Computed values

crystal  system  theory  height of N above the clean surface's top atoms [Å]  distance from N to the nearest Ir [Å]  distance from N to the nearest other N of the layer [Å]  Bader charge of N [e]
subsurface interstitial N under the stepped Ir(211) surface  the most weakly bound atom of an adsorbed layer of 9.6 N atoms/nm² (7 per cell), with the others left on the surface, most stable site up to 2.15 Å deep  rev-vdW-DF2  -1.05  1.94  2.81  -0.79